DFT results

- YAsSe (I4/mmm, no. 139): r2SCAN ΔH$_{f}$ -1.62 eV per atom
- BaCaAu$_{5}$Si$_{2}$ (P4/mmm, no. 123): r2SCAN ΔH$_{f}$ -0.53 eV per atom
- perovskite-type LuRh$_{3}$B: r2SCAN ΔH$_{f}$ -0.85 eV per atom
- C$_{11}$H$_{16}$O$_{8}$ (P2$_{1}$, no. 4): r²SCAN+rVV10 ΔH$_{f}$ -0.49 eV per atom
- RaPt2S4 (P21/m): r2SCAN ΔH$_{f}$ -1.02 eV per atom
- Bi$_{11}$Co$_{2}$O$_{20}$ (P1, no. 1): r²SCAN+U ΔH$_{f}$ -1.29 eV per atom
- Na$_{2}$Mn$_{2}$VSe$_{6}$ (C2/m, no. 12): r2SCAN ΔH$_{f}$ -0.98 eV per atom
- MnCo4Ga3 (R-3m): r2SCAN ΔH$_{f}$ -0.21 eV per atom
- NaOsCl$_{6}$ (P4$_{2}$/m, no. 84): r²SCAN+rVV10 ΔH$_{f}$ -1.06 eV per atom
- ScHfZn (I4mm, no. 107): r2SCAN ΔH$_{f}$ -0.20 eV per atom
- Cs$_{2}$KBi$_{2}$Br$_{9}$ (P$\bar{3}$m1, no. 164): r²SCAN+rVV10 ΔH$_{f}$ -1.38 eV per atom
- KLi$_{3}$Pa$_{4}$O$_{12}$ (Im$\bar{3}$, no. 204): r2SCAN ΔH$_{f}$ -3.33 eV per atom
- SrAg$_{2}$MnBr$_{8}$ (P2/m, no. 10): r²SCAN+U+rVV10 ΔH$_{f}$ -1.01 eV per atom
- Zn$_{2}$Se$_{3}$O$_{8}$ (C2/c, no. 15): r2SCAN ΔH$_{f}$ -1.07 eV per atom
- Pd$_{5}$Te$_{7}$ (C2/m, no. 12): r2SCAN ΔH$_{f}$ -0.25 eV per atom
- K$_{2}$LaAcTe$_{4}$ (P2/m, no. 10): r²SCAN+rVV10 ΔH$_{f}$ -1.75 eV per atom
- Sc$_{6}$Ni$_{18}$Si$_{11}$ (Immm, no. 71): r2SCAN ΔH$_{f}$ -0.77 eV per atom
- La$_{5}$Rh$_{15}$B$_{4}$ (P4/mmm, no. 123): r2SCAN ΔH$_{f}$ -0.67 eV per atom
- LaUTiO$_{6}$ (P$\bar{3}$1c, no. 163): r²SCAN+U ΔH$_{f}$ -3.55 eV per atom
- Ba3Pd2Ga2 (Immm): r2SCAN ΔH$_{f}$ -0.57 eV per atom
- Sr5In3 (P63/mcm): r2SCAN ΔH$_{f}$ -0.42 eV per atom
- C$_{4}$H$_{18}$Ca$_{2}$Cl$_{4}$O$_{8}$ (P2$_{1}$/c, no. 14): r²SCAN+rVV10 ΔH$_{f}$ -1.13 eV per atom
- CuGa$_{2}$Te$_{4}$ (P$\bar{4}$2m, no. 111): r²SCAN+rVV10 ΔH$_{f}$ -0.28 eV per atom
- K$_{2}$HBr (Pnma, no. 62): r²SCAN+rVV10 ΔH$_{f}$ -1.12 eV per atom
- As$_{2}$TeSe$_{2}$ (C2/m, no. 12): r²SCAN+rVV10 ΔH$_{f}$ -0.09 eV per atom
- C12H17NO3 (P-1): r²SCAN+rVV10 ΔH$_{f}$ -0.30 eV per atom
- La$_{2}$Pt$_{6}$InB (R$\bar{3}$m, no. 166): r2SCAN ΔH$_{f}$ -0.94 eV per atom
- Sr$_{3}$Al$_{2}$ (Cmmm, no. 65): r2SCAN ΔH$_{f}$ -0.16 eV per atom
- BaAg$_{2}$Au$_{2}$ (I4/mmm, no. 139): r2SCAN ΔH$_{f}$ -0.42 eV per atom
- La$_{2}$ZnNiO$_{6}$ (C2/m, no. 12): r²SCAN+U ΔH$_{f}$ -2.55 eV per atom
- Rh2PtIn (P4/mmm): r2SCAN ΔH$_{f}$ -0.29 eV per atom
- Ba$_{3}$Ag$_{4}$Zn$_{2}$ (C2/m, no. 12): r2SCAN ΔH$_{f}$ -0.26 eV per atom